amorphous HfO$_2$ film surface with an areal OH density of 6.7/nm², reaction O-H* + Hf(NMe2)4 → O-Hf(NMe2)3* + HNMe2 (Hf(NMe2)4 = tetrakis(dimethylamido)hafnium) at a full inhibitor layer of HCOOH (bound by HCOOH + OH* → CHO2* + H2O; 6.7 per nm²), less one molecule per cell,, 1.19 nm² of surface per supercell by r²SCAN+rVV10 (remark: an unconfirmed saddle; one patch of a glass that a learned potential made; other bonds change too; the inhibitors move aside, over an unknown barrier) => atoms-in-molecules (AIM) charge of the reacting O atom at the transition state -1.31 e, atoms-in-molecules (AIM) charge of the reacting H atom at the transition state 0.57 e, atoms-in-molecules (AIM) charge of the reacting Hf atom at the transition state 2.51 e, atoms-in-molecules (AIM) charge of the reacting N atom at the transition state -1.23 e